Calculations on Pt2Ag2Zn (I4/mmm) with optB86b-vdW yield a heat of formation of -0.24 eV/atom.